Computed values

a-Hf–Zr–Si–O–N (20 at.% Hf, 9.1 at.% Zr, 7.3 at.% Si, 45.9 at.% O and 17.8 at.% N) by r2SCAN with HSE06's shift (remark: a learned potential made the glass) => theoretical Tauc gap 4.00 eV, refractive index n at λ = 633 nm 2.217
amorphous Si39Zr31Ta30 oxide by r2SCAN with HSE06's shift (remark: a learned potential made the glass) => theoretical Tauc gap 5.08 eV, refractive index n at λ = 633 nm 1.868
a-Sn₁₃.₁In₁₁.₄W₅Zr₄O₆₆.₄ by r2SCAN with HSE06's shift (remark: a learned potential made the glass) => theoretical Tauc gap 3.47 eV, refractive index n at λ = 633 nm 2.067
a-Ta₁₉.₆Bi₉.₃Al₃.₂O₆₇.₈ by r2SCAN with HSE06's shift (remark: a learned potential made the glass) => theoretical Tauc gap 4.28 eV, refractive index n at λ = 633 nm 2.164
a-Hf₁₂.₇Al₁₁.₆Si₁₀.₉O₆₄.₇ by r2SCAN with HSE06's shift (remark: a learned potential made the glass) => theoretical Tauc gap 5.93 eV, refractive index n at λ = 633 nm 1.763
a-Si₂₀.₇Ge₅.₇Zr₄Ti₃O₆₆.₇ by r2SCAN with HSE06's shift (remark: a learned potential made the glass) => theoretical Tauc gap 5.10 eV, refractive index n at λ = 633 nm 1.593
a-GeSbTeSe (atomic ratio Ge:Sb:Te:Se = 23:25:42:10) by r2SCAN with HSE06's shift (remark: a learned potential made the glass; this method failed a lab check: Tauc gap, between like materials) => theoretical Tauc gap 0.559 eV
a-Ti₁₈.₅Al₁₇.₈O₆₃.₇ by r2SCAN with HSE06's shift (remark: a learned potential made the glass) => theoretical Tauc gap 4.14 eV, refractive index n at λ = 633 nm 2.103
amorphous Ga17Ge15Te68 by r2SCAN with HSE06's shift (remark: a learned potential made the glass; this method failed a lab check: Tauc gap, between like materials) => theoretical Tauc gap 0.646 eV
amorphous Ge21Sb10Se60Te9 by r2SCAN with HSE06's shift (remark: a learned potential made the glass; this method failed a lab check: Tauc gap, between like materials) => theoretical Tauc gap 1.57 eV
a-Nb₂₂.₂Hf₇.₄O₇₀.₄ by r2SCAN with HSE06's shift (remark: a learned potential made the glass) => theoretical Tauc gap 4.30 eV, refractive index n at λ = 633 nm 2.072
amorphous Nb53Al47 oxide by r2SCAN with HSE06's shift (remark: a learned potential made the glass) => theoretical Tauc gap 4.35 eV, refractive index n at λ = 633 nm 1.979
amorphous Ga37Sn30Si22Ge11 oxide by r2SCAN with HSE06's shift (remark: a learned potential made the glass) => theoretical Tauc gap 3.39 eV, refractive index n at λ = 633 nm 1.801
a-Si₂₁.₅B₈.₇Mg₃.₃Al₂.₉O₆₃.₆ by r2SCAN with HSE06's shift (remark: a learned potential made the glass) => theoretical Tauc gap 7.07 eV, refractive index n at λ = 633 nm 1.496
a-Si₂₇.₆Mg₄.₆Al₃.₂O₆₄.₆ by r2SCAN with HSE06's shift (remark: a learned potential made the glass) => theoretical Tauc gap 6.68 eV, refractive index n at λ = 633 nm 1.508
a-Al₂₅.₆Mg₁₃Si₃.₄O₅₈.₁ by r2SCAN with HSE06's shift (remark: a learned potential made the glass) => theoretical Tauc gap 5.25 eV, refractive index n at λ = 633 nm 1.661